Relaxed structures from a DFT study of Ag (Fm-3m); in tension along [211]

They can include metastable forms, forms that only their symmetry keeps from distorting, and reference structures, such as a clean host or a free molecule. Many lattices were held, and may come from another functional.

The crystal (Ag), relaxed in r2SCAN with its tensile strain held at 1% and its other strains free:
{"group": "C2/m", "cell": {"a": 5.035, "b": 2.889, "c": 2.897, "beta": 124.6}, "sites": [["Ag", "2a", 0, 0, 0]]}

The crystal (Ag), relaxed in r2SCAN with its tensile strain held at 2.5% and its other strains free:
{"group": "C2/m", "cell": {"a": 5.042, "b": 2.872, "c": 2.89, "beta": 123.6}, "sites": [["Ag", "2a", 0, 0, 0]]}

The crystal (Ag), relaxed in r2SCAN with its tensile strain held at 5% and its other strains free:
{"group": "C2/m", "cell": {"a": 5.047, "b": 2.852, "c": 2.876, "beta": 121.89}, "sites": [["Ag", "2a", 0, 0, 0]]}

The crystal (Ag), relaxed in r2SCAN with its tensile strain held at 7.5% and its other strains free:
{"group": "C2/m", "cell": {"a": 5.046, "b": 2.837, "c": 2.865, "beta": 120.18}, "sites": [["Ag", "2a", 0, 0, 0]]}

The crystal (Ag), relaxed in r2SCAN with its tensile strain held at 10% and its other strains free:
{"group": "C2/m", "cell": {"a": 5.041, "b": 2.826, "c": 2.854, "beta": 118.42}, "sites": [["Ag", "2a", 0, 0, 0]]}

The crystal (Ag), relaxed in r2SCAN with its tensile strain held at 12.5% and its other strains free:
{"group": "C2/m", "cell": {"a": 5.032, "b": 2.818, "c": 2.843, "beta": 116.63}, "sites": [["Ag", "2a", 0, 0, 0]]}

The crystal (Ag), relaxed in r2SCAN with its tensile strain held at 15% and its other strains free:
{"group": "C2/m", "cell": {"a": 5.028, "b": 2.81, "c": 2.833, "beta": 114.84}, "sites": [["Ag", "2a", 0, 0, 0]]}

The crystal (Ag), relaxed in r2SCAN with its tensile strain held at 20% and its other strains free:
{"group": "C2/m", "cell": {"a": 5.008, "b": 2.802, "c": 2.813, "beta": 111.13}, "sites": [["Ag", "2a", 0, 0, 0]]}

The crystal (Ag), relaxed in r2SCAN with its tensile strain held at 17.5% and its other strains free:
{"group": "C2/m", "cell": {"a": 5.019, "b": 2.805, "c": 2.823, "beta": 113.0}, "sites": [["Ag", "2a", 0, 0, 0]]}

The crystal (Ag), relaxed in PBEsol with its tensile strain held at 1% and its other strains free:
{"group": "C2/m", "cell": {"a": 4.973, "b": 2.854, "c": 2.862, "beta": 124.61}, "sites": [["Ag", "2a", 0, 0, 0]]}

The crystal (Ag), relaxed in PBEsol with its tensile strain held at 2.5% and its other strains free:
{"group": "C2/m", "cell": {"a": 4.978, "b": 2.838, "c": 2.854, "beta": 123.61}, "sites": [["Ag", "2a", 0, 0, 0]]}

The crystal (Ag), relaxed in PBEsol with its tensile strain held at 5% and its other strains free:
{"group": "C2/m", "cell": {"a": 4.984, "b": 2.817, "c": 2.842, "beta": 121.92}, "sites": [["Ag", "2a", 0, 0, 0]]}

The crystal (Ag), relaxed in PBEsol with its tensile strain held at 7.5% and its other strains free:
{"group": "C2/m", "cell": {"a": 4.984, "b": 2.802, "c": 2.831, "beta": 120.21}, "sites": [["Ag", "2a", 0, 0, 0]]}

The crystal (Ag), relaxed in PBEsol with its tensile strain held at 10% and its other strains free:
{"group": "C2/m", "cell": {"a": 4.979, "b": 2.791, "c": 2.82, "beta": 118.45}, "sites": [["Ag", "2a", 0, 0, 0]]}

The crystal (Ag), relaxed in PBEsol with its tensile strain held at 12.5% and its other strains free:
{"group": "C2/m", "cell": {"a": 4.972, "b": 2.783, "c": 2.809, "beta": 116.67}, "sites": [["Ag", "2a", 0, 0, 0]]}

The crystal (Ag), relaxed in PBEsol with its tensile strain held at 15% and its other strains free:
{"group": "C2/m", "cell": {"a": 4.962, "b": 2.778, "c": 2.799, "beta": 114.86}, "sites": [["Ag", "2a", 0, 0, 0]]}

The crystal (Ag), relaxed in PBEsol with its tensile strain held at 20% and its other strains free:
{"group": "C2/m", "cell": {"a": 4.944, "b": 2.769, "c": 2.782, "beta": 111.19}, "sites": [["Ag", "2a", 0, 0, 0]]}

The crystal (Ag), relaxed in PBEsol with its tensile strain held at 22.5% and its other strains free:
{"group": "C2/m", "cell": {"a": 4.932, "b": 2.767, "c": 2.774, "beta": 109.32}, "sites": [["Ag", "2a", 0, 0, 0]]}

The crystal (Ag), relaxed in PBEsol with its tensile strain held at 17.5% and its other strains free:
{"group": "C2/m", "cell": {"a": 4.954, "b": 2.773, "c": 2.79, "beta": 113.04}, "sites": [["Ag", "2a", 0, 0, 0]]}

The crystal (Ag), relaxed in RPBE with its tensile strain held at 1% and its other strains free:
{"group": "C2/m", "cell": {"a": 5.165, "b": 2.964, "c": 2.973, "beta": 124.61}, "sites": [["Ag", "2a", 0, 0, 0]]}

The crystal (Ag), relaxed in RPBE with its tensile strain held at 2.5% and its other strains free:
{"group": "C2/m", "cell": {"a": 5.172, "b": 2.948, "c": 2.966, "beta": 123.63}, "sites": [["Ag", "2a", 0, 0, 0]]}

The crystal (Ag), relaxed in RPBE with its tensile strain held at 5% and its other strains free:
{"group": "C2/m", "cell": {"a": 5.176, "b": 2.927, "c": 2.955, "beta": 121.96}, "sites": [["Ag", "2a", 0, 0, 0]]}

The crystal (Ag), relaxed in RPBE with its tensile strain held at 7.5% and its other strains free:
{"group": "C2/m", "cell": {"a": 5.175, "b": 2.913, "c": 2.944, "beta": 120.26}, "sites": [["Ag", "2a", 0, 0, 0]]}

The crystal (Ag), relaxed in RPBE with its tensile strain held at 10% and its other strains free:
{"group": "C2/m", "cell": {"a": 5.171, "b": 2.902, "c": 2.934, "beta": 118.53}, "sites": [["Ag", "2a", 0, 0, 0]]}

The crystal (Ag), relaxed in RPBE with its tensile strain held at 12.5% and its other strains free:
{"group": "C2/m", "cell": {"a": 5.165, "b": 2.895, "c": 2.925, "beta": 116.78}, "sites": [["Ag", "2a", 0, 0, 0]]}

The crystal (Ag), relaxed in RPBE with its tensile strain held at 15% and its other strains free:
{"group": "C2/m", "cell": {"a": 5.16, "b": 2.888, "c": 2.918, "beta": 115.04}, "sites": [["Ag", "2a", 0, 0, 0]]}

The crystal (Ag), relaxed in RPBE with its tensile strain held at 20% and its other strains free:
{"group": "C2/m", "cell": {"a": 5.144, "b": 2.879, "c": 2.9, "beta": 111.42}, "sites": [["Ag", "2a", 0, 0, 0]]}

The crystal (Ag), relaxed in RPBE with its tensile strain held at 22.5% and its other strains free:
{"group": "C2/m", "cell": {"a": 5.133, "b": 2.877, "c": 2.893, "beta": 109.58}, "sites": [["Ag", "2a", 0, 0, 0]]}

The crystal (Ag), relaxed in RPBE with its tensile strain held at 17.5% and its other strains free:
{"group": "C2/m", "cell": {"a": 5.153, "b": 2.883, "c": 2.908, "beta": 113.24}, "sites": [["Ag", "2a", 0, 0, 0]]}
